| Compound | Symmetry | System | Method | Computed bandgap energy [eV] |
|---|---|---|---|---|
| BiTeS | C2/m | (110) surface, film thickness 12.3 Å | DFT-LDA | 0.0 |